DFT results

orthorhombic SSe2Tb2 (Immm, orthorhombic)
functional: HSE
remark: 4f levels left out
calculated least direct gap: 2.27 eV